Computed values

## bare RuAl(110) surface, surface Al atom (bonded to 6 Ru and 2 Al, and to O of the adsorbate; 0.1 Å above the adsorbate-free surface's top heavy atom) beside intact adsorbed acetic acid, adsorption density 1.00 nm⁻²
r2SCAN+rVV10 results
minimum bond distance r<sub>min</sub>(Al–Ru): 2.53 angstrom
longest Al-Ru bond distance: 2.68 angstrom
d<sub>min</sub>(Al–Al): 2.95 angstrom
longest Al-Al bond distance: 2.96 angstrom
Al–O(ads) bond length: 1.93 angstrom